With DD-PBE0 on HSE06 geometries, we obtain for a complex of La on the Hf site and Cu in an interstitial position (La_Hf–Cu_i) in monoclinic HfO2 (charge +1, spin 1/2, about C1 symmetry, nucleus: Cu with 4 O at 1.91 to 1.92 Å and 2 Hf at 2.56 Å, part of the defect and with the most spin) (remark: transition-metal guests' couplings missed their lab check; much of the isotropic part may be the PAW potential's error; the orbital term is left out, and may be large) a Fermi contact contribution to the ⁶³Cu hyperfine coupling of -365 MHz. Calculations on a complex of Zr on the Si site and Cu in an interstitial position (Zr_Si–Cu_i) in low quartz (SiO2) (charge 0, spin 1/2, about C1 symmetry, nucleus: Cu with 3 O at 2.13 to 2.44 Å and 1 Zr at 2.61 Å, part of the defect and with the most spin) with DD-PBE0 on HSE06 geometries (remark: transition-metal guests' couplings missed their lab check; this charge is never the stable one; much of the isotropic part may be the PAW potential's error; the orbital term is left out, and may be large) yield a Fermi contact contribution to the ⁶³Cu hyperfine coupling of 3845 MHz.